DFT results

## MnGaPaO₅ [C2/c, no. 15]
r2SCAN+U shifted to the HSE06 gap results
refractive index nb at 589 nm: 2.18
n(589 nm) at 14° from c: 2.24
RI at 589 nm (vibration direction 23° from a): 2.28

## RbTlUBr₆ [P3̄1c, no. 163]
r2SCAN+U shifted to the HSE06 gap results
n(E ⊥ c) at 589 nm: 1.81
refractive index at 589 nm for light polarized along c: 1.76

## KLi₂SbCl₆ [R3̄, no. 148]
r2SCAN+rVV10 shifted to the HSE06 gap results
n(E ⊥ c) at 589 nm: 1.91
refractive index at 589 nm for light polarized along c: 1.86

## C₁₆H₄N₄Cl₄ [P1̄, no. 2]
r2SCAN+rVV10 shifted to the HSE06 gap results
n(589 nm) at 48° from c: 1.64
RI at 589 nm (vibration direction 36° from a): 2.08
principal refractive index at 589 nm (33° from b): 4.44

## Sr₂CdP₂ [Cmc2₁, no. 36]
r2SCAN+rVV10 shifted to the HSE06 gap results
a-axis refractive index at 589 nm: 3.28
refractive index nb at 589 nm: 3.39
refractive index at 589 nm for light polarized along c: 3.36

## Cs₂RbBi₂Br₉ [P321, no. 150]
r2SCAN shifted to the HSE06 gap + spin-orbit coupling results
n(E ⊥ c) at 589 nm: 2.33
refractive index at 589 nm for light polarized along c: 2.34

## MnBr₂·2H₂O [C2/m, no. 12]
r2SCAN+U+rVV10 shifted to the HSE06 gap results
refractive index nb at 589 nm: 1.72
RI at 589 nm (vibration direction 40° from a): 1.75
n(589 nm) at 48° from c: 1.84

## YInTe₂ [R3m, no. 160]
r2SCAN+rVV10 shifted to the HSE06 gap results
n(E ⊥ c) at 589 nm: 3.96
refractive index at 589 nm for light polarized along c: 4.99

## Rb₃Ac₂PuSe₆ [C2/m, no. 12]
r2SCAN+rVV10 shifted to the HSE06 gap results
refractive index along c* at a wavelength of 589 nm: 2.04
refractive index nb at 589 nm: 2.16
a-axis refractive index at 589 nm: 2.16

## C₁₆H₁₂CuN₄O₄ [C2/c, no. 15]
r2SCAN+rVV10 shifted to the HSE06 gap results
n(589 nm) at 36° from c: 1.68
refractive index nb at 589 nm: 1.75
RI at 589 nm (vibration direction 32° from a): 1.89

## NiSb₂F₈·6H₂O [P2₁/c, no. 14]
r2SCAN+U+rVV10 shifted to the HSE06 gap results
RI at 589 nm (vibration direction 4° from a): 1.55
index of refraction at 589 nm almost perpendicular to the ab-plane: 1.59
refractive index nb at 589 nm: 1.60

## Cs₂LiCrO₄ [Cc, no. 9]
r2SCAN+U shifted to the HSE06 gap results
refractive index nb at 589 nm: 1.80
RI at 589 nm (vibration direction 28° from a): 1.88
n(589 nm) at 29° from c: 1.89

## SrLaAuTe₂S [Cmcm, no. 63]
r2SCAN+rVV10 shifted to the HSE06 gap results
a-axis refractive index at 589 nm: 3.42
refractive index nb at 589 nm: 3.63
refractive index at 589 nm for light polarized along c: 3.29

## BiSF [P3m1]
r2SCAN+rVV10 shifted to the HSE06 gap results
n(E ⊥ c) at 589 nm: 3.09
refractive index at 589 nm for light polarized along c: 3.02

## FrScO₂ [Pna2₁, no. 33]
r2SCAN shifted to the HSE06 gap results
a-axis refractive index at 589 nm: 1.87
refractive index nb at 589 nm: 1.86
refractive index at 589 nm for light polarized along c: 1.87

## ordered Cs₀.₅Rb₀.₅AlBr₄ [R3̄, no. 148]
r2SCAN+rVV10 shifted to the HSE06 gap results
n(E ⊥ c) at 589 nm: 1.73
refractive index at 589 nm for light polarized along c: 1.72